{"formula": "Ca4ZnO5", "sg": "I4", "case": "+0.5% biaxial strain in the (001) plane", "xc": "HSE06+BSE", "refractive index n at 589 nm with electron-hole interaction": 2.056}
{"formula": "Rh5Sn3", "sg": "Cmmm", "case": "-2.4% biaxial strain in the (001) plane", "xc": "r²SCAN", "mean density of states in a window of roughly ±0.2 eV centred on EF [states/eV per atom]": 0.574, "half-trace of the in-plane stress tensor (compression negative) [GPa]": -7.542}